DFT results

According to HSE06, AlBa3O6Sc (Cmcm) (remark: doubtful: it includes the strain energy of another functional's geometry) has an energy of mixing from Ba3Al2O6 and Ba3Sc2O6 in the I4/mmm structure of -14.98 meV/atom. According to SevenNet-0 (machine-learned potential), Ba6ScAl3O12 (Amm2) (remark: doubtful: the cell and its end members may not have kept one structure) has an energy of mixing from Ba3Al2O6 and Ba3Sc2O6 in the I4/mmm structure of -0.515 meV/atom.